{"compound": "Sr₃Cu₂Ge₃", "space_group": "#63", "method": "GGA-PBEsol", "lowest ω_opt(Γ) (< 0 if imaginary) [cm^-1]": 45.80}
{"compound": "CoAuSn₄", "space_group": "#123", "method": "GGA-PBEsol", "lowest ω_opt(Γ) (< 0 if imaginary) [cm^-1]": 61.46}
{"compound": "CoPtCu2", "space_group": "I-4m2", "method": "EAM (force field)", "lowest ω_opt(Γ) (< 0 if imaginary) [cm^-1]": 144.6}
{"compound": "Rb₂LiCrBr₆", "space_group": "#164", "method": "PET-OMat-S+D3(BJ) (machine-learned potential)", "lowest ω_opt(Γ) (< 0 if imaginary) [cm^-1]": 25.65}
{"compound": "Pb₅S₂SeTe₂", "space_group": "#12", "method": "PET-OMAD-S (machine-learned potential)", "lowest ω_opt(Γ) (< 0 if imaginary) [cm^-1]": 24.06}
{"compound": "Cs₂TeI₄", "space_group": "#139", "method": "GGA-PBEsol", "lowest ω_opt(Γ) (< 0 if imaginary) [cm^-1]": 13.42}
{"compound": "Mn₂Rh₃Ge", "space_group": "#65", "method": "GGA-PBEsol", "lowest ω_opt(Γ) (< 0 if imaginary) [cm^-1]": 100.8}
{"compound": "Ti₄VBi₂", "space_group": "#140", "method": "MACE-MPA-0 (machine-learned potential)", "lowest ω_opt(Γ) (< 0 if imaginary) [cm^-1]": 63.04}
{"compound": "Co₅Pd", "space_group": "#123", "method": "MEAM (force field)", "lowest ω_opt(Γ) (< 0 if imaginary) [cm^-1]": 97.38}
{"compound": "Sn₅BiSe₆", "space_group": "#12", "method": "GGA-PBEsol", "lowest ω_opt(Γ) (< 0 if imaginary) [cm^-1]": 48.60}
{"compound": "MgZnGa", "space_group": "#12", "method": "GGA-PBEsol", "lowest ω_opt(Γ) (< 0 if imaginary) [cm^-1]": 71.88}
{"compound": "HfTiTe₄", "space_group": "#10", "method": "rVV10", "lowest ω_opt(Γ) (< 0 if imaginary) [cm^-1]": 59.19}
{"compound": "MgNb₂Ir₃", "space_group": "#123", "method": "PET-OMAD-S (machine-learned potential)", "lowest ω_opt(Γ) (< 0 if imaginary) [cm^-1]": 71.19}
{"compound": "Ag7In6", "space_group": "R-3m", "method": "GGA-PBEsol", "lowest ω_opt(Γ) (< 0 if imaginary) [cm^-1]": 24.93}
{"compound": "Ti5Co4Al", "space_group": "P4/mmm", "method": "EAM (force field)", "remark": "doubtful: it relaxed to a cell whose proportions differ from the given one's by over 8%", "lowest ω_opt(Γ) (< 0 if imaginary) [cm^-1]": 59.70}
{"compound": "Zr2InAl", "space_group": "Pmmm", "method": "GGA-PBEsol", "lowest ω_opt(Γ) (< 0 if imaginary) [cm^-1]": 102.2}
{"compound": "Sr₂MgS₃", "space_group": "#164", "method": "PET-OMat-S (machine-learned potential)", "lowest ω_opt(Γ) (< 0 if imaginary) [cm^-1]": 84.44}
{"compound": "PdZn₈", "space_group": "#139", "method": "GGA-PBEsol", "lowest ω_opt(Γ) (< 0 if imaginary) [cm^-1]": 98.46}
{"compound": "Ru₄IrNiAl₄", "space_group": "#99", "method": "SevenNet-0 (machine-learned potential)", "lowest ω_opt(Γ) (< 0 if imaginary) [cm^-1]": 55.79}
{"compound": "Ag₂GaBS₄", "space_group": "#82", "method": "PET-MAD-S 1.6 (machine-learned potential)", "lowest ω_opt(Γ) (< 0 if imaginary) [cm^-1]": 32.43}
{"compound": "Ti₂Co₇", "space_group": "#69", "method": "EAM (force field)", "lowest ω_opt(Γ) (< 0 if imaginary) [cm^-1]": 59.90}
{"compound": "CoGaGe", "space_group": "F-43m", "method": "GGA-PBEsol", "lowest ω_opt(Γ) (< 0 if imaginary) [cm^-1]": 184.8}
{"compound": "Mg₃Au₂In", "space_group": "#26", "method": "PET-MAD-S 1.6 (machine-learned potential)", "lowest ω_opt(Γ) (< 0 if imaginary) [cm^-1]": 37.78}
{"compound": "Rb4NiO4", "space_group": "C2/m", "method": "MACE-MPA-0 (machine-learned potential)", "lowest ω_opt(Γ) (< 0 if imaginary) [cm^-1]": 61.44}
{"compound": "Ba₂MgP₂", "space_group": "#36", "method": "GGA-PBEsol", "lowest ω_opt(Γ) (< 0 if imaginary) [cm^-1]": 61.00}
{"compound": "Sr2InReO6", "space_group": "P21/c", "method": "MACE-MPA-0 (machine-learned potential)", "lowest ω_opt(Γ) (< 0 if imaginary) [cm^-1]": 74.92}
{"compound": "Ba₂Sr₄Bi₃O₂", "space_group": "#139", "method": "GGA-PBEsol", "lowest ω_opt(Γ) (< 0 if imaginary) [cm^-1]": 29.32}
{"compound": "Nb₂PtAl₃", "space_group": "#194", "method": "GGA-PBEsol", "lowest ω_opt(Γ) (< 0 if imaginary) [cm^-1]": 82.74}
{"compound": "Pb₂SSe", "space_group": "#31", "method": "GGA-PBEsol", "lowest ω_opt(Γ) (< 0 if imaginary) [cm^-1]": 20.99}
{"compound": "TaW₄Ir₅", "space_group": "#123", "method": "GGA-PBEsol", "lowest ω_opt(Γ) (< 0 if imaginary) [cm^-1]": 52.76}
{"compound": "Zr₈N₂O₃", "space_group": "#12", "method": "MACE-MPA-0 (machine-learned potential)", "lowest ω_opt(Γ) (< 0 if imaginary) [cm^-1]": 109.9}
{"compound": "AlZrTaO₆", "space_group": "#102", "method": "GGA-PBEsol", "lowest ω_opt(Γ) (< 0 if imaginary) [cm^-1]": 45.16}